Task: estimate the r²SCAN result for CoZnON [No. 129].
Answer: mean Co spin moment together with the spin it induces in its surroundings 4 Bohr magnetons